crystal & case & functional & remark & result \\
\hline
F-terminated Si(100)-(2×1), one F per dimer atom & etch step (*Si)2(*SiF)Si• + CHF3(g) → (*Si)2(*SiF)SiF + CHF2(g) (the dangling bond taking F from CHF3), A = 1.18 nm² per surface cell & r2SCAN+rVV10 & its electronic state is in doubt & r(Si-F) at the TS, bond formed 1.81 Å; interatomic F-C distance in the activated complex (bond cleaved by the reaction) 1.75 Å; lower bound on ν‡, the imaginary frequency at the saddle point 628 1/cm \\
electron-impact ion-pair formation from gas-phase SiClBr giving SiCl⁺ and Br⁻ & - & CCSD(T)//ωB97X-D3(BJ) & not checked against measurements & minimum energy thermochemically required for the reaction at 0 K 7.72 eV \\
complex of Ti(C$_2$H$_5$)F$_3$ with Al(C$_2$H$_5$)$_2$F formed when TiF$_4$ and Al(C$_2$H$_5$)$_3$ exchange ligands in the gas phase & multiplicity: singlet & PW6B95-D3(BJ)//ωB97X-D3(BJ) & not checked against measurements & ΔH(298 K) relative to separated reactants -152.5 kJ/mol \\
a-In-Ga-Zn-O (In:Ga:Zn = 1:3:2) containing an O_i defect & site forming a peroxide in charge state 0, one O bonded to Ga (1.89 Å) and In (2.13 Å), the other to Ga (1.93 Å) and In (2.55 Å), Fermi level at the CBM, relative to ½O$_2$ & DFT (r2SCAN) & a learned potential made the glass; not checked against measurements, and a related check on crystals missed; one site in one model & E$_{form}$, charge state 0 0.92 eV; E$_{form}$, charge state -2 -1.21 eV \\
reaction WOF$_2$(g) + e⁻ → WOF⁻(g) + F(g) & - & CCSD(T)//ωB97X-D3(BJ) & not checked against measurements; a ground state's spin is unsure & minimum energy thermochemically required for the reaction at 0 K 4.28 eV \\
pyridine adsorbed on amorphous SiO2 with 4.1 Si-CH3 per nm² & molecular adsorption, coverage 0.69 nm⁻² & CCSD(T)-corrected RPA+rSE//r2SCAN+rVV10 & not checked against measurements; one small patch, and a learned potential made the glass & energy of adsorption, negative when adsorption is favorable -0.54 eV \\
zinc and silicon co-doped zinc blende GaN, 8.33 at.% Zn and 8.33 at.% Si on the cation sublattice & fully relaxed Ga$_{40}$Zn$_4$Si$_4$N$_{48}$ supercell, one special quasi-random structure & HSE06 on r2SCAN+rVV10 geometries & not checked against measurements & energy difference from the wurtzite phase, E − E$_{wurtzite}$ -9.2 meV per formula unit \\
a-In-Ga-O (cation ratio In:Ga = 2:1) & O atom (bonded to 3 In and 1 Ga; 3.11 Å from the defect) at an O vacancy holding two H (charge 0; as two H on metals; the missing O was bonded to 4 In; nearest metals In at 2.1 Å, In at 2.2 Å, In at 2.6 Å, In at 2.6 Å and In at 3.5 Å) & LAK on r2SCAN geometries & such values missed their lab check; a learned potential made the glass; the sign means little, as η is near 1 & ¹⁷O quadrupole coupling constant (C_Q) -2.41 MHz \\
a-Al$_2$O$_3$ (7.2 OH/nm²) & reaction O-H* + SiH3Cl → O-SiH3* + HCl, 1.11 nm² periodic slab, gas held at 10 Pa & transition-state theory on r2SCAN+rVV10 & this method missed its lab check on sticking probabilities; a higher saddle may lie on the way; includes a surface proton's move; one patch of a glass that a learned potential made; other bonds change too; the saddle may be that of another motion; the slab has a lower form & Arrhenius activation energy at 250 °C, relative to the adsorbed state 0.63 eV; log10 of the attempt frequency for reaction from the adsorbed state in s⁻¹ at 250 °C 12.5; log k (base 10, k in s⁻¹) for the surface reaction from the adsorbed state at 250 °C 6.4 \\
Co(CO)2 adsorbed on Co/Si-terminated CoSi(100) & - & r2SCAN+rVV10//rev-vdW-DF2 & the same calculation in rev-vdW-DF2 missed its lab check; the slab's lower magnetic state isn't used & E$_{form}$ using solid Co and CH$_4$, H$_2$O and H$_2$ gases as references 2.95 eV \\
amorphous InGaZnO4 & O atom (bonded to 2 In, 1 Ga and 1 Zn; 3.47 Å from the defect) at interstitial H (charge +1; as a hydroxyl; nearest metals Ga at 2.4 Å, Ga at 2.7 Å, Zn at 2.7 Å, Ga at 2.8 Å and Ga at 3.2 Å) & HSE06 on r2SCAN geometries & such values missed their lab check; a learned potential made the glass; includes a lasting rearrangement of the glass; the sign means little, as η is near 1 & ¹⁷O quadrupole coupling constant (C_Q) 4.19 MHz \\
the reactant complex of the gas-phase reaction Ru(cyclo[CHCHCHCHN])(EtCp) + Si(OH)4 → Ru(cyclo[CHCHCHCHN])(OSi(OH)3) + EtCpH & singlet; second reactant: a molecular model of a silanol, in a model with no Si-H; surface modeled: silica; EtCpH: 1-ethylcyclopentadiene & ωB97X-D3(BJ) & - & H–C separation for the bond created by the reaction 2.61 Å; Mayer bond order of the H–C bond formed in the reaction 0.00 \\
sinoite (disilicon dinitride oxide) & silicon-site lithium (LiSi) & DD-RSH-CAM & - & E$_{ZPL}$ (electron capture, initial charge -2) 4.01 eV; structural relaxation energy after a defect of charge -2 captures an electron 1.19 eV; mean phonon energy ħω for electron capture at q = -2 105 meV; lower limit of the Huang-Rhys parameter for electron capture at q = -2 11.3; classical barrier for nonradiative electron capture in the -2 charge state 1.68 eV; emission peak energy for radiative electron capture in charge state -2 2.83 eV \\
gas-phase reaction TaF4(NH2) → TaF4 + NH2 & - & PBE0-D3(BJ) & not checked against measurements & ΔH$_{diss}$(298 K) of the bond 399.1 kJ/mol; reaction entropy ΔS$_r$ (298 K, 1 bar) 167 J/(mol K) \\
gaseous butylamine (BuNH2) & C atom (bonded to 2 H and 2 C; C-C 1.52 Å), isolated gas-phase molecule & HSE06 ΔSCF on r2SCAN+rVV10 geometries & - & C 1s binding energy (referenced to the vacuum level, calibrated to one measured line) 290.61 eV; C 1s CLS relative to C coordinated to 4 H in an isolated CH$_4$ molecule -0.23 eV \\
interstitial H in amorphous In-Ga-O with an In/Ga atomic ratio of 1/1 & sample #1 (180 atoms), Fermi level at the CBM, relative to ½H$_2$ & DD-PBE0 & a learned potential made the glass; the activation energy is too high, to judge by measurements & ΔE$_f$(min) + ΔE$_m$(long-range) for charge state +1 0.60 eV \\